WI⁻ formation by electron attachment to gas-phase WOI with loss of a neutral oxygen atom by r2SCAN-D4//ωB97X-D3(BJ) (remark: not checked against measurements; a ground state's spin is unsure) → thermochemical onset at 0 K 6.18 eV